r²SCAN+rVV10 gives the (0001) surface plane of ilmenite TiSnO$_{3}$ a valence band maximum below the vacuum level of 4.9 eV.
DFT-HSE06 gives Li$_{2}$TaN$_{2}$F (P-3m1) a theoretical bandgap energy of 2.4 eV.